Calculated properties

At the rev-vdW-DF2//r2SCAN+rVV10 level, the reaction O-[C3H9Si]* + MoCp2H2 → O-MoH(C5H5)2* + [C3H9Si]H (MoCp2H2 = bis(cyclopentadienyl)dihydridomolybdenum) at a full inhibitor layer of (dimethylamino)trimethylsilane (bound by SiMe3(NMe2) + H* → SiC3H9* + C2H7N; 2.7 per nm²) on amorphous Al2O3 with 7.2 OH/nm² (1.11 nm² supercell) (remark: not checked against measurements; one patch of a glass that a learned potential made; the slab has a lower form) shows a ΔE_rxn (separated reactants → adsorbed products) of 1.13 eV and an E(separated products) − E(separated reactants) of 1.43 eV.

At the r2SCAN-D4//ωB97X-D3(BJ) level, the gas-phase reaction SiCl(CH3)3 + Si(NH2)4 → Si(CH3)3(NH2) + SiCl(NH2)3 (second reactant: a molecular model of an amino group; surface modeled: silicon nitride) (remark: not checked against measurements) shows a relative enthalpy ΔH of the singlet TS in step 2 of 2 at 298 K (separated reactants as zero) of 68.9 kJ mol⁻¹.